DFT results

TiCrF6 (C2/m) was studied in r2SCAN+U shifted to the HSE06 gap, where its calculated onset above band gap equals 0.20 eV, its onset of direct absorption at 10 per μm equals 2.98 eV, its direct absorption at 589 nm equals 0.00 per μm and its efficiency of an ideal solar cell 0.5 μm thick by direct absorption equals 8.4 %.
Within r2SCAN shifted to the HSE06 gap, TaCu2LaRa2O8 (P4/mmm) is found to have a calculated onset above band gap of 0.52 eV, an onset of direct absorption at 10 per μm of 3.28 eV, a direct absorption at 589 nm of 0.00 per μm and an efficiency of an ideal solar cell 0.5 μm thick by direct absorption of 3.2 %.